Relaxed structures from a DFT study of the reaction MoCp(CO)2(NO)* → Mo(cyclo[CCHCHCHCH])(CO)2(NO)* + H* on Mo(110) precovered with 11.4 O per nm²

They can include metastable forms and reference structures, such as a clean host or a free molecule. Learned potentials proposed many of the starting structures, and made any amorphous part.

A slab (Mo100O20), relaxed in rev-vdW-DF2 with the first 50 atoms held:
120
Lattice="13.6343 0 0 -4.5448 12.8545 0 0 0 25" pbc="T T F"
Mo 0 0 6
Mo 2.727 0 6
Mo 5.454 0 6
Mo 8.181 0 6
Mo 10.907 0 6
Mo -0.909 2.571 6
Mo 1.818 2.571 6
Mo 4.545 2.571 6
Mo 7.272 2.571 6
Mo 9.998 2.571 6
Mo -1.818 5.142 6
Mo 0.909 5.142 6
Mo 3.636 5.142 6
Mo 6.363 5.142 6
Mo 9.089 5.142 6
Mo -2.727 7.713 6
Mo 0 7.713 6
Mo 2.727 7.713 6
Mo 5.454 7.713 6
Mo 8.181 7.713 6
Mo -3.636 10.284 6
Mo -0.909 10.284 6
Mo 1.818 10.284 6
Mo 4.545 10.284 6
Mo 7.272 10.284 6
Mo 0.909 1.286 8.226
Mo 3.636 1.286 8.226
Mo 6.363 1.286 8.226
Mo 9.089 1.286 8.226
Mo 11.816 1.286 8.226
Mo 0 3.856 8.226
Mo 2.727 3.856 8.226
Mo 5.454 3.856 8.226
Mo 8.181 3.856 8.226
Mo 10.907 3.856 8.226
Mo -0.909 6.427 8.226
Mo 1.818 6.427 8.226
Mo 4.545 6.427 8.226
Mo 7.272 6.427 8.226
Mo 9.999 6.427 8.226
Mo -1.818 8.998 8.226
Mo 0.909 8.998 8.226
Mo 3.636 8.998 8.226
Mo 6.363 8.998 8.226
Mo 9.089 8.998 8.226
Mo -2.727 11.569 8.226
Mo 0 11.569 8.226
Mo 2.727 11.569 8.226
Mo 5.454 11.569 8.226
Mo 8.181 11.569 8.226
Mo 1.917 2.573 10.443
Mo 4.642 2.585 10.441
Mo 7.365 2.579 10.447
Mo -0.022 7.699 10.441
Mo 2.718 7.706 10.432
Mo 5.455 7.701 10.43
Mo 8.177 7.694 10.442
Mo 4.474 10.273 10.422
Mo 3.673 12.839 10.428
Mo 6.395 12.822 10.444
Mo 10.081 2.544 10.471
Mo -0.83 2.56 10.453
Mo -1.796 5.127 10.467
Mo 0.938 5.139 10.468
Mo 6.404 5.144 10.459
Mo 9.121 5.132 10.461
Mo 3.678 5.154 10.466
Mo 10.891 7.699 10.456
Mo -0.93 10.291 10.535
Mo 1.778 10.293 10.453
Mo 7.227 10.268 10.481
Mo 9.971 10.286 10.529
Mo -4.493 12.811 10.481
Mo -1.749 12.821 10.482
Mo 0.969 12.847 10.458
Mo 3.595 8.89 12.532
Mo 9.389 1.212 12.636
Mo 1.327 1.315 12.637
Mo 4.066 1.313 12.63
Mo 12.221 1.304 12.634
Mo 6.211 8.948 12.568
Mo 5.193 11.413 12.637
Mo 6.768 1.335 12.661
Mo 0.173 3.79 12.722
Mo 2.906 3.79 12.71
Mo 5.637 3.834 12.706
Mo 8.369 3.83 12.71
Mo 11.071 3.796 12.735
Mo -0.876 6.333 12.713
Mo 1.829 6.329 12.659
Mo 10.025 6.344 12.717
Mo 4.504 6.376 12.676
Mo 7.256 6.386 12.715
Mo 0.888 8.828 12.654
Mo -1.902 8.86 12.694
Mo 8.969 8.89 12.682
Mo 2.498 11.577 12.69
Mo 7.797 11.524 12.79
Mo -3.144 11.53 12.977
Mo -0.367 11.538 12.989
O 0.02 0.107 13.704
O 2.755 0.063 13.719
O 5.49 0.103 13.706
O 6.323 12.806 13.652
O 7.45 8.093 13.849
O 1.184 10.451 13.782
O 9.68 2.787 13.864
O 1.528 2.873 13.911
O 4.249 2.891 13.893
O 6.97 2.882 13.899
O 12.424 2.863 13.914
O 0.484 5.447 13.895
O 11.363 5.431 13.915
O 3.157 5.469 13.882
O 5.834 5.496 13.885
O 8.601 5.466 13.909
O -0.504 7.99 13.865
O 10.3 8.001 13.886
O -1.759 10.46 13.945
O 9.05 10.485 13.931
